| Formula | Symmetry | Case | Functional | Remark | Result |
|---|---|---|---|---|---|
| tetragonal Co2NiSn | P4/mmm | - | PBEsol+SOC | - | electronic DOS in a window of about ±0.2 eV centered on the Fermi energy 1.521 states/eV per atom; maximum local spin moment 1.193 μB; maximum absolute site-resolved orbital moment m_orb 0.088 μB |
| orthorhombic Sr2Cu3O5 | Cmmm | +1.6% uniaxial strain along [100], other dimensions held | PBEsol | - | electronic DOS in a window of about ±0.2 eV centered on the Fermi energy 0.323 states/eV per atom; energy relative to the unstrained structure 2.663 meV/atom; σ (uniaxial, tension positive) 4.054 GPa |
| rhombohedral Ti2BiAs | R-3m | on the lattice of Zr2BiAs | HSE06 | - | electronic DOS in a window of about ±0.2 eV centered on the Fermi energy 0.541 states/eV per atom; mean Fermi velocity ⟨v_F⟩ 3.376 10⁵ m/s; VRH shear modulus G 23.46 GPa; modulus of elasticity (Hill average) 60.35 GPa; elastic tensor component C11 82.94 GPa; elastic tensor component C12 44.79 GPa |
| tetragonal La2Y2Ge2O | I4/mmm | - | r2SCAN | - | electronic DOS in a window of about ±0.2 eV centered on the Fermi energy 0.966 states/eV per atom; VRH shear modulus G 42.68 GPa; modulus of elasticity (Hill average) 108.5 GPa; elastic tensor component C11 162.2 GPa; elastic tensor component C12 51.83 GPa; elastic tensor component C13 38.53 GPa |
| trigonal IrPt4Ag3 | P3m1 | - | MS-B86bl | - | electronic DOS in a window of about ±0.2 eV centered on the Fermi energy 1.170 states/eV per atom; spin polarisation in the vicinity of the Fermi level 1.72 % |
| tetragonal LaPtPb2Si | I4mm | +1.2% uniaxial strain along [110] | OFR2 | - | electronic DOS in a window of about ±0.2 eV centered on the Fermi energy 0.302 states/eV per atom |
| hexagonal vanadium(IV) telluride (VTe2) | P63mc | - | r²SCAN+rVV10 | - | electronic DOS in a window of about ±0.2 eV centered on the Fermi energy 0.702 states/eV per atom; spin polarisation in the vicinity of the Fermi level 74.97 %; maximum local spin moment 1.595 μB |
| cubic Ba4Co | Pm-3m | - | PBEsol | - | electronic DOS in a window of about ±0.2 eV centered on the Fermi energy 1.244 states/eV per atom; VRH shear modulus G 9.29 GPa; modulus of elasticity (Hill average) 22.95 GPa; elastic tensor component C11 23.15 GPa; elastic tensor component C12 10.03 GPa; elastic tensor component C44 11.74 GPa |
| tetragonal InAlAsSb | P4/mmm | on the lattice of InGaAsSb | HSE12 | - | electronic DOS in a window of about ±0.2 eV centered on the Fermi energy 0.453 states/eV per atom; mean Fermi velocity ⟨v_F⟩ 8.718 10⁵ m/s |
| rhombohedral rhenium triboride (ReB3) | R-3m | - | PBEsol | - | electronic DOS in a window of about ±0.2 eV centered on the Fermi energy 0.332 states/eV per atom |
| monoclinic Lu2Cr2C3 | C2/m | +0.8% biaxial strain in the (100) plane | PBEsol | doubtful: the average over energy may be far from the value at the Fermi level itself, and can even change the other way | electronic DOS in a window of about ±0.2 eV centered on the Fermi energy 0.594 states/eV per atom |
| antiperovskite Sc3InN | - | +1.2% biaxial strain in the (111) plane | vdW-DF-cx | - | electronic DOS in a window of about ±0.2 eV centered on the Fermi energy 0.493 states/eV per atom |
| Ta5VCr2 | I4/mmm | +1.5% biaxial strain in the (110) plane | r2SCAN | - | electronic DOS in a window of about ±0.2 eV centered on the Fermi energy 1.248 states/eV per atom; energy relative to the unstrained structure 4.574 meV/atom; average in-plane normal stress (+ tensile, − compressive) 3.456 GPa |
| rhombohedral Mn2MoN | R-3m | - | HSE06 | not the ground state | electronic DOS in a window of about ±0.2 eV centered on the Fermi energy 0.469 states/eV per atom; spin polarisation in the vicinity of the Fermi level -15.58 %; maximum local spin moment 2.831 μB |
| orthorhombic Nb2PtLi3 | Pmm2 | on the lattice of Nb2PtPd3 | PBEsol | - | electronic DOS in a window of about ±0.2 eV centered on the Fermi energy 0.659 states/eV per atom |
| monoclinic TaTiPtSe6 | Cm | at 2 GPa | HSE06 | - | electronic DOS in a window of about ±0.2 eV centered on the Fermi energy 0.283 states/eV per atom |
| tetragonal YMn2PbSi | I4mm | - | LDA | not the ground state | electronic DOS in a window of about ±0.2 eV centered on the Fermi energy 0.594 states/eV per atom; spin polarisation in the vicinity of the Fermi level -5.60 %; maximum local spin moment 1.875 μB; magnetocrystalline anisotropy energy (positive for an easy axis) 0.338 meV/atom; K_MCA (> 0 for an easy axis) 3.124 MJ/m³; M_orb for the most magnetic atomic species 0.043 μB |
| tetragonal V3W2Al | P4/mmm | - | MS2 | - | electronic DOS in a window of about ±0.2 eV centered on the Fermi energy 0.742 states/eV per atom |
| γ-molybdenum monocarbide | - | -2% uniaxial strain along [1-100] | BEEF-vdW | - | electronic DOS in a window of about ±0.2 eV centered on the Fermi energy 0.217 states/eV per atom; mean Fermi velocity ⟨v_F⟩ 5.470 10⁵ m/s; energy relative to the unstrained structure 7.608 meV/atom; σ (uniaxial, tension positive) -11.45 GPa |
| rhombohedral Ru2RhNi2Pt5 | R-3m | - | r2SCAN | - | electronic DOS in a window of about ±0.2 eV centered on the Fermi energy 1.452 states/eV per atom |
| monoclinic CoIrPt2Cu2 | C2/m | - | PBEsol | - | electronic DOS in a window of about ±0.2 eV centered on the Fermi energy 1.063 states/eV per atom; spin polarisation in the vicinity of the Fermi level -46.35 %; maximum local spin moment 1.844 μB |
| TaRh2 | C2/m | - | OFR2 | - | electronic DOS in a window of about ±0.2 eV centered on the Fermi energy 0.639 states/eV per atom |
| tetragonal SrAuIn3 | I4mm | - | r²SCAN+D3(BJ)+SOC | - | electronic DOS in a window of about ±0.2 eV centered on the Fermi energy 0.370 states/eV per atom |
| HfNbCoSi2 | C2/m | +3% biaxial strain in the (010) plane | HSE06 | - | electronic DOS in a window of about ±0.2 eV centered on the Fermi energy 0.350 states/eV per atom; energy relative to the unstrained structure 22.84 meV/atom; average in-plane normal stress (+ tensile, − compressive) 7.893 GPa |